crystal, symmetry, method, calculated band gap [eV]
Na4HgAs2, R-3m, PBE0, 1.83